Calculated properties

La2Mg3Al (R-3m) by r2SCAN meta-GGA → ΔHf -0.2 eV atom⁻¹